Simulation summary

crystal; system; method; result
gaseous Bi(SiH3)2⁺; singlet, cation of: bis(silyl)bismuth; ωB97X-D3(BJ); "centre-to-ligand Bi–Si distance 2.627 Å; Si–Bi–Si angle 86 °"
gaseous Bi(SiMe3)Cl2; -; PBE0-D3(BJ); "r(Bi-Si) between the central atom and the ligand 2.694 Å; r(Bi-Cl) between the central atom and the ligand 2.458 Å; q_IAO of the central Bi 0.70 e; Q_Bader of the central Bi 0.90 e"